According to r2SCAN+D3(BJ)-ATM, neutral Al on the Au site in AuAlS<sub>2</sub> [P2/c] (32-atom cell) has a theoretical width of the largest electronic gap close to E<sub>F</sub> of 0.390 eV and a theoretical energy gap between occupied and unoccupied states of 0.000 eV.
At the DFT (r2SCAN) level, a Hf atom occupying a W lattice site (5-fold site) in alpha-La<sub>2</sub>W<sub>2</sub>O<sub>9</sub> (1 in 4) shows a theoretical width of the largest electronic gap close to E<sub>F</sub> of 2.742 eV and a theoretical energy gap between occupied and unoccupied states of 0.712 eV.
According to EV93, a Hg atom occupying a Ga lattice site (site 1 of 2) in Ga<sub>3</sub>Al<sub>4</sub>As<sub>7</sub> [I-4m2] (1 in 6) has a theoretical width of the largest electronic gap close to E<sub>F</sub> of 1.297 eV and a theoretical energy gap between occupied and unoccupied states of 0.000 eV.
At the DFT (r2SCAN) level, ordered Mg<sub>0.25</sub>Hg<sub>0.25</sub>Zn<sub>0.5</sub>Te [P3m1] shows a theoretical width of the largest electronic gap close to E<sub>F</sub> of 0.909 eV and a theoretical energy gap between occupied and unoccupied states of 0.909 eV.